r2SCAN predicts that rhombohedral Ge₄P₃H₇ [R3] has an energy relative to competing phases of 75 meV per atom.
r2SCAN+U predicts that monoclinic VFeO₄ [Cc] has an energy relative to competing phases of 56 meV per atom.
HSE06+D3 gives monoclinic BiNaS₂ [C2] an energy relative to competing phases of 14 meV per atom.
r2SCAN gives BaRuH8 [I-4m2] an energy relative to competing phases of -27 meV per atom.
r2SCAN predicts that orthorhombic Al₂BaO₄ [Ama2] has an energy relative to competing phases of -24 meV per atom.
r2SCAN gives triclinic ZrLi₂Ge₂O₇ [P1̄] an energy relative to competing phases of 62 meV per atom.
r2SCAN predicts that tetragonal Ni₂FeCr [P4₂/mmc] has an energy relative to competing phases of 93 meV per atom and a DOS(EF) of 0.80 per eV per atom.
r2SCAN gives monoclinic CuFeO₅P [C2/c] an energy relative to competing phases of 34 meV per atom.
r2SCAN predicts that orthorhombic IrVSi [Pnma] has an energy relative to competing phases of -119 meV per atom and a DOS(EF) of 0.07 per eV per atom.
r2SCAN predicts that NaFe(TeO3)2 [P21/c] has an energy relative to competing phases of 30 meV per atom.
r2SCAN predicts that rhombohedral U₅P₂S₃ [R3̄m] has an energy relative to competing phases of 14 meV per atom, an atomization energy per atom of 5.90 eV/atom and a DOS(EF) of 0.76 per eV per atom.
r2SCAN+rVV10 predicts that monoclinic ordered Ga₀.₅Al₀.₅Te [Cm] has an energy relative to competing phases of 7 meV per atom.
r2SCAN gives monoclinic NbRuO₄ [Pc] an energy relative to competing phases of 14 meV per atom.
r2SCAN+U predicts that Fe5Ti3O12 [P1] has an energy relative to competing phases of 13 meV per atom.
r2SCAN+U+rVV10 gives CrTi3O6 [Ia-3] an energy relative to competing phases of 6 meV per atom.
r2SCAN+rVV10 gives monoclinic Pd₅Cl₁₄ [C2/m] an energy relative to competing phases of 54 meV per atom and an atomization energy per atom of 2.75 eV/atom.
r2SCAN predicts that tetragonal Zr₂YSbO₄ [P4/mmm] has an energy relative to competing phases of 58 meV per atom and a DOS(EF) of 0.21 per eV per atom.
r2SCAN+U predicts that monoclinic Fe₂PbKO₃F₃ [Pc] has an energy relative to competing phases of 46 meV per atom.
r2SCAN gives orthorhombic NiO₂H₂ [Pmn2₁] an energy relative to competing phases of 43 meV per atom.
rev-vdW-DF2 gives (Br2)(Cl2)(ICl3) [P1] an energy relative to competing phases of 59 meV per atom.
PBE predicts that tetragonal ScGeTe [P4/nmm] has an energy relative to competing phases of 81 meV per atom.
r2SCAN predicts that orthorhombic AgHF₃ [Pnma] has an energy relative to competing phases of 29 meV per atom.
r2SCAN+rVV10 gives cubic BiCs₂IO₆ [Fm3̄m] an energy relative to competing phases of 83 meV per atom.
r2SCAN+U gives NiTcF6 [R-3] an energy relative to competing phases of -69 meV per atom.
r2SCAN+U gives orthorhombic CrMn₂Cl₆ [Pnnm] an energy relative to competing phases of 27 meV per atom.
PBE gives Sc4Ir5In [P4/m] an energy relative to competing phases of 6 meV per atom.
r2SCAN gives tetragonal Ag₆La₄O₄Se₅ [I4/mmm] an energy relative to competing phases of 11 meV per atom.
r2SCAN+rVV10 predicts that orthorhombic SnTiS₃ [Pnma] has an energy relative to competing phases of 32 meV per atom.
r2SCAN+U predicts that Mn2Fe3Ti3O12 [P1] has an energy relative to competing phases of 21 meV per atom.
r2SCAN+rVV10 gives rhombohedral Sr₂Ba₂As₂Te [R3̄m] an energy relative to competing phases of 4 meV per atom.
r2SCAN predicts that cubic AlVOs₂ [Fm3̄m] has an energy relative to competing phases of -96 meV per atom and a DOS(EF) of 0.16 per eV per atom.
r2SCAN predicts that NaPbFe2O6 [Fm-3m] has an energy relative to competing phases of 115 meV per atom and a DOS(EF) of 0.23 per eV per atom.